Computed values

Within DFT (r2SCAN), RuOsTe4 (P2/m) is found to have a cell parameter a of 5.327 Å, a b-axis length of 4.056 Å, a lattice constant c of 6.439 Å, a calculated density of 9.568 g/cc, a ⟨d_NN⟩ of 2.640 Å and an angle β between the conventional lattice vectors a and c of 90.03 degrees.

Within hybrid DFT (HSE06), Si substituting for P in GaAl3PSb3 (Amm2) (1 in 4) is found to have a theoretical widest DOS gap near the Fermi level E_F of 1.029 eV and a theoretical occupied-unoccupied gap of 0.000 eV.